{"compound": "CsFeF3", "space_group": "C2/c", "method": "r2SCAN+U", "splitting between the top valence band and the next same-spin band [eV]": 0.00, "depth of the opposite-spin valence-band top below the VBM [eV]": 0.19}
{"compound": "BaCo(SeO3)2", "space_group": "C2/c", "method": "r2SCAN+U", "splitting between the top valence band and the next same-spin band [eV]": 0.00}
{"compound": "Ni2As2O7", "space_group": "P1", "method": "r2SCAN+U", "splitting between the top valence band and the next same-spin band [eV]": 0.01}
{"compound": "Cs2CuCrS4", "space_group": "C2/c", "method": "r2SCAN+rVV10", "splitting between the top valence band and the next same-spin band [eV]": 0.06}
{"compound": "Na2CaMnBr6", "space_group": "R3", "method": "r2SCAN+U+rVV10", "splitting between the top valence band and the next same-spin band [eV]": 0.00}
{"compound": "TlMnPuCl6", "space_group": "P-31c", "method": "r2SCAN+U+rVV10", "splitting between the top valence band and the next same-spin band [eV]": 0.00, "depth of the opposite-spin valence-band top below the VBM [eV]": 1.10}
{"compound": "BaRuV2O8", "space_group": "P-3", "method": "r²SCAN", "splitting between the top valence band and the next same-spin band [eV]": 0.56}
{"compound": "RbKPaBr6", "space_group": "P-31c", "method": "r2SCAN+rVV10", "splitting between the top valence band and the next same-spin band [eV]": 0.00, "depth of the opposite-spin valence-band top below the VBM [eV]": 2.39}